Formula, Space group, Case, Theory, Remark, Result
Zr3Ti4N7, C2/m, -1.6% uniaxial strain along [001], r2SCAN+SOC, -, density of states within about 0.4 eV of the Fermi level 0.388 states/eV per atom
IrMoO₅, "Pmma, orthorhombic", -, r2SCAN, -, density of states within about 0.4 eV of the Fermi level 0.344 states/eV per atom
H₄LiV, "I4₁md, tetragonal", -, PBE, not the ground state, density of states within about 0.4 eV of the Fermi level 0.343 states/eV per atom; spin polarisation near the Fermi level 92.78 %; largest spin moment on one atom 1.701 μB
CHfN₅V₅, "P3m1, trigonal", (0001)-plane biaxial strain: -1.2%, r2SCAN, -, "density of states within about 0.4 eV of the Fermi level 0.608 states/eV per atom; energy relative to the unstrained cell 4.024 meV/atom; mean in-plane stress, positive in tension -6.004 GPa"
CoMn₂Ni, "Pmmm, orthorhombic", under an applied pressure of 8 GPa, PBE, -, density of states within about 0.4 eV of the Fermi level 1.248 states/eV per atom; largest spin moment on one atom 2.236 μB
Mo₃ReS₈, "Pmm2, orthorhombic", -, r2SCAN+D3(BJ), -, density of states within about 0.4 eV of the Fermi level 0.233 states/eV per atom
Mo₃S₅TaTe₃, "Pm, monoclinic", "-3.6% biaxial strain in (001), no Poisson relaxation", r2SCAN+rVV10, -, density of states within about 0.4 eV of the Fermi level 0.245 states/eV per atom
CuMgO₂, "P4/mmm, tetragonal", -, PBEsol, doubtful, density of states within about 0.4 eV of the Fermi level 0.396 states/eV per atom
ordered SnSe₁.₅Te₀.₅, "P3̄m1, trigonal", cell parameters taken from Pt₂Se₃Te, LDA, doubtful, density of states within about 0.4 eV of the Fermi level 0.330 states/eV per atom
LiMnSeTe, "Cm, monoclinic", +3% strain applied along the [100] axis, PBE, -, density of states within about 0.4 eV of the Fermi level 0.221 states/eV per atom; largest spin moment on one atom 4.316 μB
HfNbTi2O8, Cmm2, -, r2SCAN, -, density of states within about 0.4 eV of the Fermi level 0.297 states/eV per atom; spin polarisation near the Fermi level 69.84 %; largest spin moment on one atom 0.404 μB
"spinel cobalt(II,III) sulfide", -, (001)-plane biaxial strain: +0.75%, PBE, -, density of states within about 0.4 eV of the Fermi level 0.614 states/eV per atom
Fe2GeC4, Fd-3m, -, optB88-vdW, -, density of states within about 0.4 eV of the Fermi level 0.602 states/eV per atom; spin polarisation near the Fermi level -7.45 %; largest spin moment on one atom 1.413 μB
δ-MoN, P63mc, +1% biaxial strain in the (0001) plane, LDA, "doubtful: the average over energy may be far from the value at the Fermi level itself, and can even change the other way", density of states within about 0.4 eV of the Fermi level 0.395 states/eV per atom
C₂SiTa, "P3m1, trigonal", "P3m1 configuration, 12% heteroatomic pairs", PBE, -, density of states within about 0.4 eV of the Fermi level 0.219 states/eV per atom
RuCo2NiSi8, Cmmm, +1% biaxial strain in the (001) plane, PBEsol, -, "density of states within about 0.4 eV of the Fermi level 0.341 states/eV per atom; energy relative to the unstrained cell 1.942 meV/atom; mean in-plane stress, positive in tension 2.331 GPa"
MoNb₃Se₈, "Pmm2, orthorhombic", "+3% biaxial strain in (010), no Poisson relaxation", rev-vdW-DF2, "doubtful: the k-mesh, or the interpolation on it, may be too coarse", density of states within about 0.4 eV of the Fermi level 0.635 states/eV per atom
Al₁₀TiW, "P312, trigonal", -, MS2, doubtful, density of states within about 0.4 eV of the Fermi level 0.445 states/eV per atom
ClNi₃PSb₂, "C2, monoclinic", -, r2SCAN+rVV10+SOC, -, density of states within about 0.4 eV of the Fermi level 0.484 states/eV per atom
GeSiZr, "P2, monoclinic", under an applied pressure of 8 GPa, PBE, -, density of states within about 0.4 eV of the Fermi level 0.334 states/eV per atom
Mo3TaS8, P-6m2, -, PBEsol+D3(BJ)-ATM, -, density of states within about 0.4 eV of the Fermi level 0.175 states/eV per atom
Ca2Mn2N, P4/mmm, +1% biaxial strain in the (001) plane, r2SCAN+rVV10, -, density of states within about 0.4 eV of the Fermi level 0.647 states/eV per atom
Mo6C5, C2/m, -, WC, -, density of states within about 0.4 eV of the Fermi level 0.598 states/eV per atom
Ag₂Cu₇NiPt₂, "Pmm2, orthorhombic", (001)-plane biaxial strain: +2%, RPBE, -, density of states within about 0.4 eV of the Fermi level 0.444 states/eV per atom